compound & space group & case & functional & remark & surface formation energy [J m⁻²] \\
\hline
HfSnS3 & Pnma & (100) surface & r2SCAN+rVV10 & - & 0.33 \\
YPt2Zn4 & P42/mnm & (221) surface & r²SCAN & - & 1.27 \\
Zn2GeO4 & R-3 & (10-10) surface & r²SCAN & - & 1.12 \\
(011̄2) rhombohedral Ca₃SiO₅ surface & R3m, no. 160 & - & r²SCAN & - & 1.26 \\
Ba2Sb & I4/mmm & (110) surface & r2SCAN+rVV10 & - & 0.44 \\
tetragonal titanium indium antimonide (Ti₅InSb₂) & I4/mcm, no. 140 & (112) surface plane & r²SCAN & - & 1.55 \\
monoclinic silver platinum oxide (AgPtO₂) & P2/m, no. 10 & (101) surface plane & r²SCAN & - & 1.16 \\
Sr2ZnSbP & P-6m2 & (10-11) surface & r2SCAN+rVV10 & - & 0.42 \\
monoclinic rubidium mercury tin sulfide (Rb₂Hg₃Sn₂S₈) & P2₁/c, no. 14 & (001) surface plane & r2SCAN+rVV10 & - & 0.24 \\
orthorhombic calcium cobalt oxide (CaCo₂O₄) & Pnma, no. 62 & (101) surface plane, ISPIN = 1 & r2SCAN+U & - & 2.26 \\
(100) antiperovskite Y₃AlC surface & - & - & r²SCAN & - & 1.22 \\
(010) orthorhombic CaAgPO₄ surface & Cmcm, no. 63 & - & r²SCAN & - & 0.77 \\
hexagonal calcium platinum arsenide (Ca₂Pt₆As₃) & P6̄2m, no. 189 & (314̄0) surface plane & r²SCAN & - & 1.01 \\
(010) orthorhombic Pr₄As₃Se surface & Cmmm, no. 65 & - & r²SCAN & - & 0.66 \\
orthorhombic manganese molybdenum nitride (MnMoN₂) & Pbcm, no. 57 & (011) surface plane & r²SCAN & perhaps lowered by a distortion & 2.35 \\
Pt6B & C2/c & (111) surface & r²SCAN & - & 1.72 \\